{"compound": "rocksalt CZr", "space_group": "Fm-3m, cubic", "system": "(0 0 1) surface plane, 11.7 Å slab", "method": "DFT-PBEsol", "nearest-neighbor distance averaged over all atoms [angstrom]": 2.288, "extent of the slab's atomic coordinates along the surface normal [angstrom]": 9.327, "minimum interatomic distance [angstrom]": 2.233}
{"compound": "NiSiTi", "space_group": "F-43m, cubic", "system": "(1 1 0) surface plane, 9.8 Å slab", "method": "DFT-PBEsol", "nearest-neighbor distance averaged over all atoms [angstrom]": 2.328, "extent of the slab's atomic coordinates along the surface normal [angstrom]": 7.800, "minimum interatomic distance [angstrom]": 2.284}
{"compound": "S-phase Al2CuMg", "system": "(0 0 1) surface plane, 7.0 Å slab", "method": "DFT-PBEsol", "nearest-neighbor distance averaged over all atoms [angstrom]": 2.483, "extent of the slab's atomic coordinates along the surface normal [angstrom]": 6.053, "minimum interatomic distance [angstrom]": 2.416}
{"compound": "β-Sn3N4", "space_group": "P63/m", "system": "(0001) surface, 6.9 Å film", "method": "DFT-PBEsol", "nearest-neighbor distance averaged over all atoms [angstrom]": 2.058, "extent of the slab's atomic coordinates along the surface normal [angstrom]": 7.332, "minimum interatomic distance [angstrom]": 2.041}
{"compound": "InN3ScY", "space_group": "I4mm, tetragonal", "system": "(1 1 0) surface plane, 4.7 Å slab", "method": "DFT-r2SCAN", "nearest-neighbor distance averaged over all atoms [angstrom]": 2.220, "extent of the slab's atomic coordinates along the surface normal [angstrom]": 2.456, "minimum interatomic distance [angstrom]": 2.086}
{"compound": "AsGa2In2P3", "space_group": "R3m, rhombohedral", "system": "(11-20) surface plane, 4.1 Å slab", "method": "DFT-PBE", "nearest-neighbor distance averaged over all atoms [angstrom]": 2.391, "extent of the slab's atomic coordinates along the surface normal [angstrom]": 2.954, "minimum interatomic distance [angstrom]": 2.311}
{"compound": "Se4Te2W3", "system": "2D form", "method": "DFT-PBEsol", "nearest-neighbor distance averaged over all atoms [angstrom]": 2.565, "vertical height h between the lowest and highest atoms [angstrom]": 3.784, "unit cell dimension a [angstrom]": 5.782, "mean bond length at the Te site for 3-fold coordination [angstrom]": 2.710, "mean bond length at the Se site for 3-fold coordination [angstrom]": 2.524}
{"compound": "hexagonal close-packed Tc", "system": "(10-10) surface plane, 11.8 Å slab", "method": "DFT-PBEsol", "nearest-neighbor distance averaged over all atoms [angstrom]": 2.648, "extent of the slab's atomic coordinates along the surface normal [angstrom]": 9.977, "minimum interatomic distance [angstrom]": 2.611}
{"compound": "wolframite-type NiO4W", "system": "(0 0 1) surface plane, 7.3 Å slab", "method": "DFT (LDA)", "remark": "doubtful", "nearest-neighbor distance averaged over all atoms [angstrom]": 1.825, "minimum interatomic distance [angstrom]": 1.746}
{"compound": "InLi3", "space_group": "Fm-3m, cubic", "system": "(1 1 0) surface plane, 7.0 Å slab", "method": "DFT-PBE", "nearest-neighbor distance averaged over all atoms [angstrom]": 2.759, "extent of the slab's atomic coordinates along the surface normal [angstrom]": 4.776, "minimum interatomic distance [angstrom]": 2.637}
{"compound": "rutile SnO2", "space_group": "P42/mnm", "system": "(100) surface, 4.8 Å film", "method": "DFT-PBEsol", "nearest-neighbor distance averaged over all atoms [angstrom]": 2.010, "extent of the slab's atomic coordinates along the surface normal [angstrom]": 4.446, "minimum interatomic distance [angstrom]": 2.004}
{"compound": "wurtzite SZn", "space_group": "P6_3mc, hexagonal", "system": "(11-20) surface plane, 7.6 Å slab", "method": "DFT-PBEsol", "nearest-neighbor distance averaged over all atoms [angstrom]": 2.263, "extent of the slab's atomic coordinates along the surface normal [angstrom]": 5.958, "minimum interatomic distance [angstrom]": 2.237}